Crystal & Space group & Theory & Remark & Hole effective mass (harmonic mean over directions) [m_e] \\
\hline
PtTl2F6 & No. 164 & DFT (PBEsol) & doubtful & 2.609 \\